DFT results

formula & symmetry & case & functional & surface energy [J/m²] \\
\hline
Sc$_{3}$SbTe$_{2}$ (010) & #71 & - & r²SCAN+rVV10 & 0.6 \\
Ca$_{2}$AlSbO$_{6}$ (11$\bar{1}$) & #14 & - & DFT-r2SCAN & 1.6 \\
Gd$_{2}$GeO$_{5}$ (10$\bar{1}$) & #14 & - & DFT-r2SCAN & 0.8 \\
BaFe3PtSb12 & R-3 & (12-32) surface, no spin & DFT-r2SCAN & 1.0 \\